Simulation summary

With DFT-HSE06, we obtain for a neutral Au-on-Mg antisite (next to 2 Au, 4 Mg and 6 Pt) in Mg6Pt5Au (space group P2/m) (24-atom cell, from the pure elements) (remark: doubtful: it includes the strain energy of another functional's geometry) an energy of formation of 1.26 eV.
With DFT-r2SCAN, we obtain for a neutral He interstitial in Ag2Cu (space group P4/mmm) (24-atom cell) a maximum change in position of a host atom of 0.680 Å.
Calculations on WSi₃O₈ (space group Immm) with PET-OMAD-S (machine-learned potential) yield a V/N of 8.8 Å³/atom.
Calculations on NiAs-type aluminum monophosphide with DFT (LDA) (remark: doubtful) yield a DOS within ~0.4 eV of EF of 0.207 states/eV per atom.
Calculations on the Cd₂OSe(1 0 0) surface (space group Pnma) (6.0 Å thick film) with DFT-r2SCAN yield an average nearest-neighbor distance of 2.273 Å, a film thickness t from the outermost nuclear positions of 3.685 Å and a minimum interatomic distance of 2.114 Å.
Calculations on an Er atom occupying a Hf lattice site (Er_Hf) in tetragonal hafnium(IV) oxide (1-in-8 replacement) with DFT-r2SCAN yield a calculated largest Eg near the Fermi energy of 3.314 eV and a calculated HOMO-LUMO gap of 0.310 eV. Experimentally, undoped HfO2 (phase not stated) has a band gap of 5.8 eV (approximate).
With DFT-HSE06, we obtain for the (101) surface of HfMo2Ga2 (space group P4/mbm) (10.6 Å film) a DOS within ~0.2 eV of EF of 0.354 states/eV per atom.
Calculations on ScIn₅Sb₂Te₄ (space group P1) with SevenNet-l3i5 (machine-learned potential) yield a ΔHf of -0.38 eV atom⁻¹.
With DFT-PBEsol, we obtain for Ti₂FePt (space group P4/mmm) an elastic stiffness constant C13 of 160.3 GPa, an elastic stiffness constant C33 of 316.4 GPa, an elastic stiffness constant C44 of 34.69 GPa, a νH of 0.376, a longitudinal acoustic velocity (polycrystalline average) of 5.224 km/s and a transverse elastic wave velocity in the polycrystal of 2.326 km/s.
Calculations on a S atom occupying a N lattice site (S_N) (site 1 of 2) in CoN₂O₂I (space group Pnma) (1-in-16 replacement) with HSE06+D3(BJ) (remark: doubtful: the cells may be in different spin or electronic states, so their differences needn't come from the stated change) yield a calculated largest Eg near the Fermi energy of 1.493 eV, a calculated HOMO-LUMO gap of 1.493 eV and a maximum atom-resolved spin moment of 1.684 Bohr magnetons.
With DFT-HSE06, we obtain for the CsAuC₂(1 1 0) surface (space group P4/mmm) (13.4 Å thick film) a calculated energy gap of 2.74 eV.
With DFT-HSE06, we obtain for the (11-20) surface of AuCoS2 (space group P63/mmc) (8.3 Å film) an E_vac − E_CBM of 5.06 eV.
Calculations on the CaPd₄Sn₂(1 0 1) surface (space group I4/mcm) (8.7 Å thick film) with DFT-HSE06 yield a DOS within ~0.2 eV of EF of 0.321 states/eV per atom.
Calculations on a neutral vacancy on the Cd sublattice (V_Cd) in Rb₂CdZn₂S₄ (space group C2/m) (36-atom supercell, referenced to the pure elements) with DFT-HSE06 (remark: doubtful: it includes the strain energy of another functional's geometry) yield an energy of formation of 4.26 eV.
Calculations on MgAu₂Bi (space group P4/mmm) with DFT-PBEsol yield a V/N of 20.3 Å³/atom.
Calculations on a Fe atom occupying a Nb lattice site (Fe_Nb) in WC-type niobium(III) nitride (1-in-18 replacement) with DFT-r2SCAN yield a DOS within ~0.4 eV of EF of 0.141 states/eV per atom, a degree of spin polarisation around EF of 17.68 %, a net μ_spin per cell of 2.783 Bohr magnetons and a maximum atom-resolved spin moment of 3.046 Bohr magnetons.